Simulation summary

Crystal & Symmetry & System & Method & Remark & Result & lab value \\
\hline
orthorhombic Ge1 Ni1 Tb1 & #62 & - & r2SCAN & - & volumetric mass density 9.09 g/cm³; decomposition energy ΔEd (compound minus competing phases) -34 meV/atom; density of states at the Fermi level 0.59 per eV per atom & - \\
MgAl2O4 & P213 & - & r2SCAN & - & heat of formation -3.22 eV/atom & MgAl2O4 (spinel, Fd-3m): formation enthalpy = -3.4059 eV/atom (298 K, internally consistent dataset, optimised value) \\
ReB2-type RuB2 & P63/mmc & (10-10) surface & PET-MAD, on structures that it relaxed and DFT didn't & on (10−10), with the saddle 0.60 eV below the gas & Ea(H2(g) dissociative adsorption, MLIP//MLIP) 0.00 eV & - \\
MgSc2HfTe6 & P-31m & element: Te & r²SCAN+rVV10 & - & surface tellurium vacancy formation energy 3.39 eV & - \\
ZnWO4 & F-43m & - & HSE06 & - & magnetic moment per atom 0.00 μ_B/atom & - \\
tetragonal ordered Ge0.6875Si0.3125O2 & #81 & - & r2SCAN & - & volumetric mass density 3.24 g/cm³; decomposition energy ΔEd (compound minus competing phases) 61 meV/atom; atomization energy per atom 5.40 eV/atom & - \\
YHf6N9 & R-3 & neutral N vacancy, N-rich & PBEsol & - & formation energy 3.51 eV & - \\
tetragonal In1 Se1 Ta4 W4 & #107 & - & PBEsol & - & bulk elastic modulus 163 GPa & - \\